With r²SCAN+U, we obtain for Cs2NaCeF6 in Fm-3m a bulk modulus of 36 GPa.